Calculated properties

When a (10$\bar{1}$1) slab of CuAl$_{4}$ intermetallic (R$\bar{3}$m) (film 7.3 angstroms in thickness) is calculated with r2SCAN (remark: doubtful), the density of states within about 0.2 eV of the Fermi level is 0.303 states/eV per atom.